Crystal; System; Functional; Remark; Solute binding energy relative to a substitutional site in bulk CoSi2, negative if bound [eV]
C substituting for Si at the Σ9 (221)[1-10] symmetric tilt grain boundary in fluorite CoSi2; substituting for Si 2.8 Å from the boundary plane, one solute atom per 1.27 nm²; DFT-r2SCAN; not checked against measurements; -0.80
P substituting for Co at the coincidence interface of Si-terminated CoSi2(111) with Ti(0001); substituting on the most compressed Co site, one solute atom per 0.86 nm², matched at 7:12 surface cells, rotated by 10.9°, Ti strained by -2.2% and -2.2%; DFT-r2SCAN; "not checked against measurements; an idealized interface, with no sites tried inside the Ti; the partner has distorted; the host has moments that may be an artifact; the interface was relaxed in a higher electronic state"; 0.32